Q: What does HISS give for Zn-on-Hf substitutional defect near the amorphous HfO$_2$/amorphous In$_3$GaZn$_2$O$_8$ heterointerface (at a depth of 5.4 Å in amorphous HfO$_2$ from interface 1, 6-fold coordinated by O) (remark: one site in one model; a metastable level in HSE06; the same calculation in HSE06 missed its lab check)?
A: The Fermi level above the amorphous In$_3$GaZn$_2$O$_8$ VBM at which charge states -1 and -2 have equal formation energy is 1.23 eV.

Task: estimate the HISS result for N_O with added H near the a-Al$_2$O$_3$/a-In$_3$GaZn$_2$O$_8$ interface (0.1 Å into the a-In$_3$GaZn$_2$O$_8$ from interface 1) (remark: one site in one model; one charge is only metastable; the glass itself may hold the carrier; the passivant doesn't stay bonded at the defect; includes a wider rearrangement of the stack; its depth differs with its charge; the same calculation in HSE06 missed its lab check).
Answer: Fermi level above the amorphous In$_3$GaZn$_2$O$_8$ VBM at which charge states +4 and +3 have equal formation energy 3.53 eV